r²SCAN gives an In atom (neighbours O at 2.04, 2.07, 2.12, 2.17 and 2.18 Å; nearest metal Zn at 2.98 Å; 2.54 Å from the defect) at interstitial H (charge +1; as a hydroxyl; nearest metals Ga at 2.5 Å, In at 2.5 Å, In at 2.5 Å, Zn at 2.7 Å and In at 3.3 Å) in amorphous 4:1:1 indium-gallium-zinc oxide (remark: not checked against measurements; a learned potential made the glass; without the cell's charged background, about 0.2 eV higher per unit of positive charge; with the core hole its sign may differ) an initial-state In 1s binding-energy shift (relative to its element's mean in the defect-free film) of 0.26 eV and an initial-state In 1s binding-energy shift (relative to the same atom without the defect) of 0.44 eV.

PBEsol ΔSCF on r2SCAN+rVV10 geometries predicts that a surface Zn atom (bonded to 3 O, and to Cl of the adsorbate; level with the adsorbate-free surface's top heavy atom; one of 4 alike) beside the adsorbed product of the step HfCl4 → HfCl3* + Cl* on bare wurtzite ZnO(10-10) (coverage 0.75 per nm²) (remark: its lab check passed, but had no case like this; the product may have lower forms) has a core-level Zn 2p3/2 binding-energy shift (relative to the substrate's own line) of 0.40 eV.

B2GP-PLYP-D3(BJ)//ωB97X-D3(BJ) predicts that the gas-phase dissociative ionization e⁻ + SiCl3(NEt2) → SiCl2(NEt2) + Cl⁺ + 2 e⁻ (remark: not checked against measurements) has a thermochemical threshold energy at 0 K of 17.56 eV.

r2SCAN+rVV10 gives a W atom (in C5O5W; bonded to 5 C, and to 3 Ru of the surface) of reacted W(CO)6 (split into C5O5W (on Ru) and CO (on Ru)) on uncovered (0001) face of ruthenium (coverage 0.99 × 10¹⁴ cm⁻²) (remark: other products may be lower) a shortest bond length W-C of 2.01 Å, a longest bond length W-C of 2.28 Å, a shortest bond length W-Ru (to the surface) of 2.64 Å, a longest bond length W-Ru (to the surface) of 3.07 Å and a height above the adsorbate-free surface's top heavy atom of 2.3 Å.

PBEsol ΔSCF on r2SCAN+rVV10 geometries gives a C atom (in C5H2F6O2; bonded to 3 F and C; one of 2 alike) of reacted hexafluoroacetylacetone (enol) (inserted into a surface Si-Si bond) on silicon (100) surface (2×1) whose dimers each carry one hydrogen atom and one OH group, with all the groups on the same side of the row (coverage 0.85 × 10¹⁴ cm⁻²) (remark: not checked against measurements; other products may be lower; less sure, as electrons probably drifted into a level that the hole pulls down) a core-level C 1s binding-energy shift (relative to C bonded to 3 F and C in gaseous Hhfac, 1.34, 1.34, 1.34 and 1.52 Å from its heavy neighbours) of -2.76 eV.

r2SCAN+rVV10 gives the reaction Hf(py)* + pyridine(g) → Hf(py)2* (py = pyridine) at a top Hf atom (originally bonded to 4 O and 3 Cl) on chlorinated m-HfO2(-111), Cl areal density 9.2 × 10¹⁴ cm⁻² (1.31 nm^2 surface supercell) (remark: not checked against measurements; a state may be metastable; crowded by its periodic images; includes the strain of a crowded layer; may include a rearrangement of the surface) a reaction energy of the ligand's uptake of -0.81 eV.

r2SCAN-D4//ωB97X-D3(BJ) gives gaseous TaF4(OSiMe3) (name: tetrafluoro(trimethylsiloxo)tantalum) (remark: not checked against measurements) a vertical ionization energy of 10.58 eV, an adiabatic ionization energy (the cation is rearranged) of 9.41 eV, an adiabatic electron affinity of 0.65 eV and an anion vertical detachment energy of 2.04 eV.

r2SCAN+rVV10 predicts that the reaction [C5H7O2]* + Ru(C6H6)(chd) → [C5H7O2]Ru(C6H6)* + chd (Ru(C6H6)(chd) = (benzene)(1,3-cyclohexadiene)ruthenium) at a full inhibitor layer of acetylacetone (enol) (bound by Hacac → C5H7O2* + ½ H2; 3.4 per nm²), less one molecule per cell, on clean TiN (100) facet (simulation cell cross-section 1.78 nm²) (remark: not checked against measurements; a higher saddle may lie on the way; from a constrained structure, not a true saddle) has a transition-state energy (relative to the separated reactants) of 2.50 eV.

LAK ΔSCF on r2SCAN geometries gives an O atom (bonded to 1 Ti at 1.70 Å and 1 Mg at 1.96 Å with an angle of 127°; bonded to the added Mg; 2.0 Å into the monoclinic HfO2(010) from the electrode's outer plane) at Mg on Hf's site (3.2 Å into the monoclinic HfO2(010) from the electrode's outer plane) in a stack of m-phase HfO2(010) film between TiN(001) contacts with 3.7 added oxygen atoms per square nanometer (remark: atoms' shifts narrowly missed their lab check; one small model of the interface; the oxide's binding energies are probably too high) a core-level O 1s binding energy (from the Fermi level, calibrated to one measured line) of 529.45 eV.

LAK on r2SCAN geometries gives InAs (F-43m) with Te replacing 3.7% of the As atoms (6.6×10²⁰ cm⁻³) (periodically arranged neutral impurities, cell dimensions from r2SCAN+rVV10 for the undoped crystal, no spin-orbit interaction) (remark: the same calculation in HSE06 missed its lab check) a computed change in the band gap (undoped host with as many electrons in jellium) of -0.008 eV.

PBEsol predicts that Al_Hf in a stack of (001)-oriented m-HfO2 between (001)-oriented TaC electrodes (at interface 1, 2.2 Å away from the last atomic plane of the electrode, bonded to 1×C and 5×O, 7.5×10¹³ cm⁻²) (remark: one site in one model) has a number of Bader electrons that the electrode gains from the defect of -0.20 and a Bader charge of the Al atom of 2.49 e.

transition-state theory on HSE06-D3(BJ) on r2SCAN+rVV10 geometries predicts that one CH4 molecule on free-standing nanoporous monolayer h-BN (one six-atom ring removed, 6 rim atoms each terminated by one H) (remark: not checked against measurements; rough, by a factor of ten or more; no tunnelling) has a log10 of the rate of crossing the barrier through the sheet in s⁻¹ (per opening, from the gas at 1 bar, 25 °C) of -31.6 and a log10 of the rate of crossing the barrier through the sheet in s⁻¹ (per opening, from the gas at 1 bar, 400 °C) of -11.2.